Calculations on Hg3SiS2F6 (P-3m1) with r2SCAN+D3(BJ) yield an E_form of -1.98 eV per atom.
Calculations on Mg2NbO3 (C2/m) with vdW-DF-C09 (remark: doubtful: it includes the strain energy of another functional's geometry) yield an E_form of -2.40 eV per atom.
Calculations on YbPd3B2 (P6/mmm) with r2SCAN (remark: doubtful: two programs disagree under PBEsol) yield an E_form of -0.50 eV per atom.
With MACE-MPA-0 (machine-learned potential), we obtain for CsGeSb (P6_3mc) an E_form of -0.25 eV per atom.
Calculations on Ni3Al (I4/mmm) with WC (remark: doubtful: it includes the strain energy of another functional's geometry) yield an E_form of -0.41 eV per atom. In experiments on Ni3Al (L1_2, Pm-3m), the formation enthalpy is -37.5 kcal/mol, or -0.407 eV/atom.
With BEEF-vdW, we obtain for Sr2Mn4PbSi3 (Amm2) (remark: doubtful: it includes the strain energy of another functional's geometry) an E_form of -0.16 eV per atom.
With vdW-DF-cx, we obtain for SnMo3Se2Te6 (P3m1) (remark: doubtful: it includes the strain energy of another functional's geometry) an E_form of -0.19 eV per atom.
Calculations on HfZrZn4 (Immm) with vdW-DF3-opt1 (remark: doubtful: it includes the strain energy of another functional's geometry) yield an E_form of -0.29 eV per atom.